Calculated properties

arsenopyrite-type RuSbS was studied in DFT-HSE06, where its ΔEf equals -0.62 eV atom⁻¹.